DFT results

HSE06 hybrid DFT run on Bi3SbTe6 (space group Cm, no. 8) finished: calculated minimum vertical gap between the valence and conduction bands = 0.79 eV
HSE06 hybrid DFT run on Gd3ScMo6O24 (space group P1) finished: calculated Eg = 4.63 eV